{"formula": "Si2N2O", "sg": "Cmc21", "case": "O on N's site next to a vacancy of Si, charge -3, atom: N with 2 Si at 1.61 to 1.62 Å, 1.9 Å from the defect", "xc": "HSE06 ΔSCF on r2SCAN geometries", "remark": "such values missed their lab check", "N 1s binding energy shift with respect to the pristine bulk [eV]": -4.46}
{"formula": "silanol-terminated SiO2 (α-cristobalite, (101) face) with 4.9 single ≡Si–OH sites per nm²", "case": "N atom (in C6H17HfN2O2; bonded to 2 C and Hf; one of 2 alike) of the adsorbed product of the step O-Hf(NEtMe)3* + H2O2 → O-Hf(NEtMe)2(OOH)* + HNEtMe (earlier: Hf(NEtMe)4 binds at O-H and loses NEtMe as HNEtMe), adsorbed at an areal density of 0.61/nm²", "xc": "HSE06 ΔSCF on r2SCAN+rVV10 geometries", "remark": "not checked against measurements; the product may have lower forms", "EB(N 1s) − EB(N 1s of N bonded to 2 C and one Hf in gaseous TEMAH) [eV]": 0.07}
{"formula": "hydroxylated monoclinic HfO2(-111), with 2.3 terminal OH and 2.3 bridging OH per nm²", "case": "N atom (in C6H18N3Zr; bonded to 2 C and Zr) of the adsorbed product of the step O-H* + Zr(NMe2)4 → O-Zr(NMe2)3* + HNMe2, coverage 0.76 per nm²", "xc": "PBEsol ΔSCF on r2SCAN+rVV10 geometries", "remark": "not checked against measurements; the product may have lower forms", "binding-energy shift of the N 1s photoelectron peak relative to the N site bonded to 2 C and Zr in the gas-phase TDMAZ precursor [eV]": -0.13}
{"formula": "β-Si3N4(0001) (6.0 NH2/nm², 6.0 NH/nm²)", "case": "N atom (in C6H19HfN4; bonded to 2 H and N; accepting an H bond from N) of the adsorbed product of the step N-Hf(NEtMe)3* + N2H4 → N-Hf(NEtMe)2(NHNH2)* + HNEtMe (earlier: Hf(NEtMe)4 binds at N-H and loses NEtMe as HNEtMe), adsorbed at an areal density of 0.67/nm²", "xc": "r2SCAN ΔSCF on r2SCAN+rVV10 geometries", "remark": "not checked against measurements; the product may have lower forms", "BE(N 1s) − BE(N 1s, N bonded to 2 H and N in N2H4 gas) [eV]": -2.12, "initial-state N 1s CLS vs. N with 2 H and one N as nearest neighbors in N2H4 vapor [eV]": -0.19, "N 1s BE shift due to final-state effects (ref. N bound to 2 H and N in N2H4 vapour) [eV]": -1.93}
{"formula": "1 ML H(fcc)/Ru(0001)", "case": "N atom (bonded to H, and to 3 Ru of the surface) of intact adsorbed NH, adsorbed at an areal density of 0.99/nm²", "xc": "RPBE ΔSCF on r2SCAN+rVV10 geometries", "remark": "not checked against measurements; at best metastable, as a reacted form is lower; a bond of the surface opens", "N 1s CLS relative to N coordinated to 3 H in an isolated NH3 molecule, with the pre-adsorption surface work function added [eV]": -3.15}
{"formula": "wurtzite GaN", "case": "point defect F_i, charge -1, atom: N with 4 Ga at 1.91 to 2.00 Å and 1 F at 2.43 Å, 2.4 Å from the defect", "xc": "r2SCAN ΔSCF", "remark": "such values missed their lab check", "N 1s binding energy shift with respect to the pristine bulk [eV]": -0.78, "initial-state term of ΔEB(N 1s) (defective minus perfect crystal) [eV]": -0.81, "final-state term of the N 1s CLS (referenced to the defect-free bulk) [eV]": 0.03}
{"formula": "bare CoSi2(111) slab whose topmost trilayer is Si–Co–Si", "case": "N atom (in C8H21N2Si; bonded to H, C and Si) of reacted SiH2(NHtBu)2 (split into C8H21N2Si (on Co and Si) and H (on Co and Si)), adsorbed at an areal density of 0.91/nm²", "xc": "RPBE ΔSCF on r2SCAN+rVV10 geometries", "remark": "not checked against measurements; other products may be lower", "core-level N 1s binding-energy shift (relative to N bonded to H, C and Si in gaseous SiH2(NHtBu)2, after adding the adsorbate-free surface's work function) [eV]": -0.58}
{"formula": "hydroxylated α-Al2O3 (0001) facet with bridge-bonded OH at a surface concentration of 15.3/nm²", "case": "N atom (in C12H30HfN3; bonded to 2 C and Hf; one of 3 alike) of the adsorbed product of the step O-H* + Hf(NEt2)4 → O-Hf(NEt2)3* + HNEt2, adsorbed at an areal density of 0.73/nm²", "xc": "r2SCAN ΔSCF on r2SCAN+rVV10 geometries", "remark": "not checked against measurements; the product may have lower forms", "core-level N 1s binding-energy shift (relative to N bonded to 2 C and Hf in gaseous Hf(NEt2)4) [eV]": -1.37, "initial-state part of the N 1s shift (relative to N bonded to 2 C and Hf in gaseous Hf(NEt2)4) [eV]": -0.72, "final-state (screening) part of the N 1s shift (relative to N bonded to 2 C and Hf in gaseous Hf(NEt2)4) [eV]": -0.65}
{"formula": "clean amorphous InGaZnO4 surface", "case": "N atom (bonded to 2 C and In, and to In of the surface) of intact adsorbed In(NMe2)3, adsorbed at an areal density of 0.86/nm²", "xc": "r2SCAN ΔSCF on r2SCAN+rVV10 geometries", "remark": "not checked against measurements; one small patch, and a learned potential made the glass", "core-level N 1s binding-energy shift (relative to N bonded to 2 C and In in gaseous In(NMe2)3) [eV]": 0.90, "initial-state part of the N 1s shift (relative to N bonded to 2 C and In in gaseous In(NMe2)3) [eV]": 2.07, "final-state (screening) part of the N 1s shift (relative to N bonded to 2 C and In in gaseous In(NMe2)3) [eV]": -1.17}